Calculated properties

With r2SCAN, we obtain for GaLi4O6Rh (C2, No. 5) a site moments (Rh) of 0.90 μB. Calculations on CoNi2Ti3 (P-3m1, No. 164) with r2SCAN yield a site moments (Co) of -1.48 μB. Calculations on CoLa2MnO6 (C2/m, No. 12) with r²SCAN+U yield a site moments (Co) of 2.51 μB and a site moments (Mn) of 2.76 μB. With r2SCAN, we obtain for Fe8IrZr3 (R3m, No. 160) a site moments (Ir) of 0.82 μB. With r²SCAN+U, we obtain for I5K2U (Pnma, No. 62) a site moments (U) of 2.88 μB. Calculations on Bi3Y4 (I-43d, No. 220) with r²SCAN+rVV10 yield a site moments (Y) of 0.37 μB and a site moments (Bi) of -0.05 μB. With r²SCAN+rVV10, we obtain for NpRa2S4 (Pbam, No. 55) a site moments (Np) of 2.93 μB. With r2SCAN, we obtain for AmF8Fr3 (I4/mmm, No. 139) a site moments (Am) of 3.83 μB. Calculations on Ru2TaZr (Fm-3m, No. 225) with r2SCAN yield a site moments (Ru) of 0.22 μB. Calculations on MnNiPdPt (Pmmm) with r2SCAN yield a site moments (Mn) of 3.97 μB, a site moments (Ni) of 0.86 μB, a site moments (Pd) of 0.32 μB and a site moments (Pt) of 0.33 μB. With r²SCAN+rVV10, we obtain for CeCs3S6Sc2 (C2/m, No. 12) a site moments (Ce) of 0.99 μB. With r2SCAN, we obtain for GdIn2LaNi4 (Pmm2, No. 25) a site moments (Gd) of 7.03 μB. Calculations on Au4BiMn (P4/mmm, No. 123) with r2SCAN yield a site moments (Mn) of 4.27 μB. Calculations on Cu3F8Ti (C222, No. 21) with r²SCAN+U yield a site moments (Ti) of -0.07 μB. Calculations on F6MnRa (R-3m, No. 166) with r²SCAN+U yield a site moments (Mn) of 2.50 μB. With r2SCAN, we obtain for AgCa2Y (P4mm, No. 99) a site moments (Y) of 0.10 μB.